formula; space group; functional; formation energy [eV per atom]
MgAg4Zn3; P4/mmm; r²SCAN; -0.08
hexagonal CaZrB4; P6/mmm, No. 191; r²SCAN; -0.64
Pt2TiGa; Pmmn; r²SCAN; -0.90
rhombohedral HfNF; R-3m, No. 166; r²SCAN; -2.80
tetragonal Li2BaBe4O6; P4/ncc, No. 130; r²SCAN; -2.75
monoclinic Mn2NbV3O12; C2/m, No. 12; r2SCAN+U; -2.45
tetragonal ZrPdSb2; P4/nmm, No. 129; r²SCAN; -0.60
tetragonal Cs2SrSnBr6; P4/mmm, No. 123; r2SCAN+rVV10; -1.80
orthorhombic La2Rh2Ge3; Cmcm, No. 63; r²SCAN; -0.87
cubic ScFeGa3; Pm-3m, No. 221; r²SCAN; -0.40
monoclinic CsFeI4; P21/c, No. 14; r2SCAN+U+rVV10; -0.82
cubic TaCo2Zn; Fm-3m, No. 225; r²SCAN; -0.22
tetragonal SrIr2InSn; P4/nmm, No. 129; r²SCAN; -0.48
orthorhombic Rb2MnZrS4; Fddd, No. 70; r2SCAN+rVV10; -1.48
CrCo3Ir12; P4/mmm; r²SCAN; -0.03
tetragonal CaY4Te5; I4/m, No. 87; r2SCAN+rVV10; -1.61